| formula | symmetry | functional | antiferromagnetic-to-paramagnetic transition temperature [K] | magnetic transition temperature (MFA) [K] | TCW [K] | energy span of the magnon dispersion [meV] | largest spin-wave velocity [km s⁻¹] | smallest spin wave velocity [km s⁻¹] |
|---|---|---|---|---|---|---|---|---|
| LiCa3FeO6 | R-3c | r2SCAN+U | 25 | 32 | -20 | 6.7 | 2.9 | 2.1 |